{"compound": "low-density amorphous structure of InGaZnO4 at 4.75 grams per cubic centimetre", "system": "Zn atom (bonded to 4 O at 1.91 to 2.11 Å), defect-free, melt-quenched sample 7", "method": "r2SCAN with semicore states", "remark": "such values missed their lab check; a learned potential made the glass", "quadrupole coupling C_Q of ⁶⁷Zn [MHz]": 21.6}